Calculated properties

Q: What does optB88-vdW//rev-vdW-DF2 give for the reaction cyclo[C(CH3)(NCH3)N(CH3)SiH2]* → SiH2N(C(CH3)(NCH3))(CH3)* on Ni/Si-terminated NiSi(010) (axes b < a < c) (remark: not checked against measurements; a bond is so stretched that an adsorbate may be little more than its pieces)?
A: The reaction energy (each species adsorbed separately) is -0.96 eV.

Task: estimate the r2SCAN+rVV10//rev-vdW-DF2 result for the reaction Al(CH3)* → Al* + CH3* on Al/Ir-terminated IrAl(110) precovered with 9.8 Al per nm² (1.02 nm² cell) (remark: this method puts whole depositions too far uphill; an adsorbed state may be short-lived; the search may have missed a lower arrangement of the layer).
Answer: reaction energy (each species adsorbed separately) -0.20 eV

Q: What does optB88-vdW//rev-vdW-DF2 give for the reaction (EtCp)* → CH3CH2CCHCHCHCH* on Co/Si-terminated CoSi2(110) (remark: not checked against measurements)?
A: The reaction energy (each species adsorbed separately) is 0.09 eV.

Q: What does rev-vdW-DF2 on r2SCAN+rVV10 geometries give for the reaction Zr-O + CH3OH → Zr-OCH3 + H-O of one molecule with one Zr-O bond in glassy ZrO2 (mean over 3 typical bonds) (remark: the same calculation in r2SCAN+rVV10 missed its lab check on reaction energies; a learned potential made the glass; the search is unsure in glasses with a metal; many such bonds gave no path; at some sites the attacked bond doesn't fully break)?
A: The reaction energy (from the free gas and the empty glass, negative if favourable) is 2.39 eV.

Task: estimate the optB88-vdW//rev-vdW-DF2 result for SiCl3F(a) → SiCl3(a) + F(a) on Ti5Si3(0001)-Si/Ti (remark: not checked against measurements; the program warned about an electronic state).
Answer: reaction energy (each species adsorbed separately) -1.69 eV

Task: estimate the rev-vdW-DF2 result for SiFI2* → SiI2* + F* on Si-terminated ZrSi2(021) (c < a < b) (remark: not checked against measurements).
Answer: reaction energy (each species adsorbed separately) -0.29 eV

Task: estimate the rev-vdW-DF2 result for the reaction CH3OH* → CH3O* + H* on Ir(211) precovered with 1.8 CH2CHCH2 per nm² (1.09 nm² cell) (remark: not checked against measurements).
Answer: reaction energy (each species adsorbed separately) -0.77 eV

Task: estimate the r2SCAN+rVV10//rev-vdW-DF2 result for the *Ta(CH3)2(NH2)Cl2 + *H → *Ta(CH3)(NH2)Cl2 + *CH4 step over N-terminated ε-phase TaN(10-11) (remark: this method puts whole depositions too far uphill; a bond is so stretched that an adsorbate may be little more than its pieces).
Answer: reaction energy (each species adsorbed separately) 0.08 eV

Task: estimate the HSE06-D3(BJ)//r2SCAN+rVV10 result for the reaction I* + H* → HI(g) (recombinative desorption) at neighbouring atoms of two dimers in one row (Si-I and Ge-H) on otherwise clean Si(001)-2×1 (2.36 nm² cell) (remark: not checked against measurements; a state with two lone dangling bonds may have a lower, spin-polarized form).
Answer: reaction energy (to the separated products) 2.51 eV

Q: What does r2SCAN on r2SCAN+rVV10 geometries give for the reaction Si-CH3 + CH3OH → Si-OCH3 + CH4 of one molecule with one Si-CH3 bond in porous organosilicate glass (SiCOH) with a CH3:Si ratio of 2:3 (Si27C18O45H54 model) (at one 1.84 Å bond picked as typical, with the attacked Si bonded to 3 O and 1 C, and the leaving C to 3 H and 1 Si at angles of 109°, 111° and 112° to the bond) (remark: the same calculation in r2SCAN+rVV10 missed its lab check on reaction energies; the glass is a bond-switching model)?
A: The reaction energy (from the free gas and the empty glass, with the by-product removed to the gas, negative if favourable) is -1.21 eV.

Q: What does optB88-vdW//rev-vdW-DF2 give for the CH2CH(O)CCH* + O* → CHCCH(CH)O* + OH* step on the (100) surface of Rh (remark: not checked against measurements)?
A: The reaction energy (each species adsorbed separately) is -0.01 eV.

Task: estimate the r2SCAN+rVV10//rev-vdW-DF2 result for SiF2I(ads) → SiFI(ads) + F(ads) on tetragonal MoSi2(110) (Mo/Si termination) (remark: not checked against measurements).
Answer: reaction energy (each species adsorbed separately) 0.99 eV